Within ωB97X-D3(BJ), gaseous AuBr2⁺ (singlet, rearranged, cation of: gold dibromide) (remark: a ground state's spin is unsure; the ion may have a lower form) is found to have a harmonic frequency 1 of 3 (lowest to highest) of 61 cm-1, a harmonic frequency 2 of 3 (lowest to highest) of 200 cm-1 and a harmonic frequency 3 of 3 (lowest to highest) of 334 cm-1.

the reaction MoI3(g) + e⁻ → MoI2(g) + I⁻(g) was studied in ωB97M-V//ωB97X-D3(BJ) (remark: not checked against measurements), where its thermodynamic energy threshold E_thr at 0 K equals -0.53 eV.

An O monovacancy in monoclinic Ga2O3 (charge +2, on the Ga site with 4 O at 1.84 to 1.87 Å and the O site with 4 Ga at 1.87 to 2.08 Å, atom: Ga with 5 O at 1.85 to 2.04 Å, 2.2 Å from the defect) was studied in PBEsol ΔSCF on r2SCAN geometries (remark: such values missed their lab check, which had only other elements), where its Ga 2p core-level shift relative to the same site in the perfect crystal equals 0.98 eV and its Ga 2p core-level binding energy shift relative to the average over Ga sites in the perfect crystal equals 0.92 eV.

Within r²SCAN, H at an interstitial site in HfZrO4 (Pc) (polar orthorhombic phase, Hf and Zr in alternate (001) planes, charge +1, C1 symmetry, local vibrational mode: the 3rd highest of 3, a bend or wag of H across its bond to O) (remark: may lie within the host's longitudinal optical band) is found to have a KE(defect H)/KE(mode) of 0.83 and a fraction of the mode's kinetic energy on one O atom 0.97 Å from the defect H atom of 0.05.

Within harmonic transition-state theory on r2SCAN+rVV10//rev-vdW-DF2, the reaction Ta(CH3)* + H* → Ta* + CH4* on N-terminated ε-TaN(10-11) (remark: the same calculation in rev-vdW-DF2 missed its lab check on barriers; the saddle is only one stage's, and another may be higher; DFT didn't follow the whole path) is found to have a log10 of the site-normalized forward rate constant in s⁻¹ at unit coverages, 200 °C of -6.8, a log10 of the site-normalized forward rate constant in s⁻¹ at unit coverages, 300 °C of -3.2, a log10 of the site-normalized forward rate constant in s⁻¹ at unit coverages, 400 °C of -0.7 and a log10 of the site-normalized backward rate constant in s⁻¹ at unit coverages, 300 °C of 10.6.

Within DD-RSH-CAM, Ir replacing In in zinc-blende InAs (remark: spin-orbit coupling matters here, and is left out; a less sure level; less sure for a partly filled d or f shell; this method missed its lab check) is found to have a (1+/0) CTL above the VBM of 0.43 eV and a (1+/0) CTL below the CBM of 0.10 eV.

wurtzite Al0.75Sc0.25N doped with Zr (12.5% of cation sites), charge-compensated by cation vacancies (4.17% of cation sites) (0 GPa, Al28Sc12Zr6N48 quasirandom supercell, single configuration, one polar domain) was studied in DFT-LDA (remark: not checked against measurements), where its piezoelectric modulus e33 equals 3.36 C/m², its piezoelectric modulus e31 equals -0.73 C/m², its piezoelectric modulus e15 equals -0.18 C/m² and its effective piezoelectric stress coefficient e31,f of a clamped film equals -3.21 C/m².

gaseous InS⁺ (triplet, cation of: indium monosulfide) was studied in r2SCAN-D4//ωB97X-D3(BJ) (remark: the singlet is spin-contaminated, so the true gap is probably about twice this), where its ΔE_elec(singlet − triplet) equals 0.25 eV.

HfCl4 adsorbed on Si(100)-2×1:H, with a single H on every dimer atom (slab cell with a surface area of 1.18 nm²) was studied in rev-vdW-DF2//r2SCAN+rVV10 (remark: not checked against measurements), where its molecular adsorption energy (negative if bound) equals -0.42 eV.

The reaction Ta(NMe2)5 → C10H29N5Ta* + H* (by C-H scission; Ta(NMe2)5 = pentakis(dimethylamido)tantalum) at a full inhibitor layer of acetic acid (bound by AcOH → C2H3O2* + ½ H2; 7.6 per nm²), less one molecule per cell, on bare Ru(0001) (1.57 nm² cell) was studied in r2SCAN+rVV10 (remark: not checked against measurements), where its TS energy relative to separated reactants equals 1.26 eV, its barrier height measured from the adsorbed state equals 1.87 eV and its TS energy on the inhibited surface relative to that on the uninhibited surface, each at its best site equals 3.40 eV.

A Zn atom (bonded to 4 O at 1.88 to 1.99 Å) in amorphous InGaZnO4 of low density (5.24 g/cm³) (defect-free, quenched sample 1) was studied in LAK on r2SCAN geometries (remark: such values missed their lab check; a learned potential made the glass), where its ⁶⁷Zn NMR quadrupolar coupling parameter C_Q equals -21.9 MHz.

A freestanding 0.67 nm (110) film of W (Im-3m) (3 atomic layers thick, top surface covered by an ordered oxygen overlayer at 7 atoms nm⁻²) was studied in r²SCAN (remark: not checked against measurements), where its surface binding energy per adsorbed O atom with respect to ½ O2 (negative if favourable, not ZPE-corrected) equals -4.31 eV.